Computed values

When a Sn–C defect pair (Sn_Si–C_i) in diamond cubic Si (charge -1, spin 1/2, about Cs symmetry, nucleus: C with 3 Si at 1.76 to 1.79 Å, part of the defect, 1.76 Å from the atom with the most spin) is calculated with HSE06 (remark: probably depends on the cell's size), the isotropic ¹³C hyperfine coupling a is -0.50 MHz, the axial ¹³C hyperfine coupling b (A∥ = a + 2b) is 1.18 MHz, the net spin on the atom (in its Voronoi cell) is 0.006 electrons and the net p spin on the atom (in its PAW sphere) is 0.001 electrons.